DFT results

* Rb2GdYTe4 (P-3m1): r²SCAN+rVV10 mean Bader charge on rubidium atoms 0.78 e, mean Bader charge on gadolinium atoms 1.78 e, mean Bader charge on yttrium atoms 1.89 e, mean Bader charge on tellurium atoms -1.31 e
* trigonal TlNiRhCl6 (thallium nickel rhodium chloride) (P312, trigonal): r²SCAN+U+rVV10 mean Bader charge on thallium atoms 0.80 e, mean Bader charge on nickel atoms 1.17 e, mean Bader charge on rhodium atoms 1.03 e, mean Bader charge on chlorine atoms -0.50 e
* Eu5Cr2O12 (C2/m): r2SCAN mean Bader charge on europium atoms 2.08 e, mean Bader charge on chromium atoms 2.11 e, mean Bader charge on oxygen atoms -1.22 e
* triclinic C3H12N12O2 (P-1, triclinic): r²SCAN+rVV10 mean Bader charge on carbon atoms 1.20 e, mean Bader charge on hydrogen atoms 0.36 e, mean Bader charge on oxygen atoms -0.60 e, mean Bader charge on nitrogen atoms -0.56 e
* monoclinic K2N2Se (C2/c, monoclinic): r²SCAN+rVV10 mean Bader charge on potassium atoms 0.81 e, mean Bader charge on nitrogen atoms -0.11 e, mean Bader charge on selenium atoms -1.39 e
* monoclinic TlAg(SeO3)2 (C2/c, monoclinic): r2SCAN mean Bader charge on thallium atoms 1.74 e, mean Bader charge on silver atoms 0.72 e, mean Bader charge on selenium atoms 2.05 e, mean Bader charge on oxygen atoms -1.09 e
* DyBi2O4Cl (P4/mmm): r2SCAN mean Bader charge on dysprosium atoms 2.25 e, mean Bader charge on bismuth atoms 1.89 e, mean Bader charge on oxygen atoms -1.31 e, mean Bader charge on chlorine atoms -0.78 e
* tetragonal Y2MgSb4 (yttrium magnesium antimonide) (P-4m2, tetragonal): r²SCAN+rVV10 mean Bader charge on yttrium atoms 1.69 e, mean Bader charge on magnesium atoms 1.53 e, mean Bader charge on antimony atoms -1.23 e
* triclinic Al3Si2O7(OH)3 (P-1, triclinic): r2SCAN mean Bader charge on aluminum atoms 2.60 e, mean Bader charge on hydrogen atoms 0.64 e, mean Bader charge on silicon atoms 3.33 e, mean Bader charge on oxygen atoms -1.64 e
* orthorhombic ScZrGe2 (scandium zirconium germanide) (Amm2, orthorhombic): r2SCAN mean Bader charge on scandium atoms 1.47 e, mean Bader charge on zirconium atoms 1.35 e, mean Bader charge on germanium atoms -1.41 e
* monoclinic intermetallic BaZn2 (C2/c, monoclinic): r2SCAN mean Bader charge on barium atoms 1.09 e, mean Bader charge on zinc atoms -0.55 e
* monoclinic intermetallic MnPt8Zn2 (C2/m, monoclinic): r2SCAN mean Bader charge on manganese atoms 1.12 e, mean Bader charge on platinum atoms -0.32 e, mean Bader charge on zinc atoms 0.73 e